Computed values

the Σ31 (651)[-111] symmetric tilt grain boundary in fcc Cu
functional: r²SCAN
min. Cu-Cu interatomic distance, d$_{min}$: 2.26 Å